Calculated properties

HSE06 hybrid DFT gives Nb on Mo's site beside N on S's site in free-standing monolayer 2H-MoS2 (remark: a charge is only barely stable; such values missed their lab check) a charge-state transition level (-/2-) referenced to the VBM of 2.13 eV, a charge-state transition level (-/2-) under the CBM of 0.09 eV and a CTL (-1/-2) w.r.t. vacuum of -4.24 eV.
r2SCAN+rVV10 predicts that (O2)_Se defect in isolated 1L 1T-SnSe2 (remark: one charge is never the lowest in HSE06 (negative U); such values missed their lab check) has a charge-state transition level (+/0) referenced to the VBM of -0.13 eV, a charge-state transition level (+/0) under the CBM of 1.23 eV and a CTL (+1/0) w.r.t. vacuum of -6.46 eV.
G0W0 from r2SCAN + r2SCAN+rVV10 relaxation energies predicts that a S-on-N substitution in hexagonal BN (remark: the host's gap may be too narrow; not converged with the cell's size; not checked against measurements) has a charge-state transition level (+/0) referenced to the VBM of 4.36 eV and a charge-state transition level (0/-) referenced to the VBM of 4.75 eV. Experiment gives BN (cubic, F-43m) a defect level below the conduction band of 0.32 eV (single crystal, for S, donor, activation energy).
G0W0 from r2SCAN + r2SCAN relaxation energies predicts that an As-on-Mg substitution in rock-salt MgO (remark: the host's gap may be too narrow; not converged with the cell's size; not checked against measurements) has a charge-state transition level (+/0) referenced to the VBM of 6.27 eV.
HSE06 hybrid DFT predicts that a substitutional Fe atom in diamond-cubic Ge (remark: an unsure finite-size correction; spin-orbit coupling matters here, and is left out; may be too deep; less sure for a partly filled d or f shell; this method missed its lab check) has a charge-state transition level (0/-) referenced to the VBM of 0.23 eV and a charge-state transition level (0/-) under the CBM of 0.53 eV. In experiments on Ge (Fd-3m), the defect level above the valence band is 0.47 eV (for Fe, acceptor, upper of two levels) and the defect level below the conduction band is 0.3 eV (for Fe, acceptor).
r2SCAN+rVV10 predicts that Li interstitial within a freestanding 2H-MoTe2 monolayer (remark: such values missed their lab check) has a charge-state transition level (-/2-) referenced to the VBM of 1.65 eV, a charge-state transition level (-/2-) under the CBM of -0.48 eV and a CTL (-1/-2) w.r.t. vacuum of -3.42 eV.
HISS gives Ru on Zr's site in monoclinic ZrO2 (P21/c) (net spin 3 μB at charge +1 and 2 μB at charge 0) (remark: this method missed its lab check) a charge-state transition level (+/0) referenced to the VBM of 2.13 eV and a charge-state transition level (+/0) under the CBM of 4.00 eV.
DD-RSH-CAM gives a W-on-Hf substitution in HfZrO4 (P21) (alloy with ordered site occupancies) (remark: spin-orbit coupling matters here, and is left out; less sure for a partly filled d or f shell) a charge-state transition level (2+/+) referenced to the VBM of 3.61 eV, a charge-state transition level (2+/+) under the CBM of 3.14 eV, a charge-state transition level (+/0) referenced to the VBM of 3.92 eV, a charge-state transition level (+/0) under the CBM of 2.82 eV, a charge-state transition level (0/-) referenced to the VBM of 5.25 eV and a charge-state transition level (0/-) under the CBM of 1.49 eV.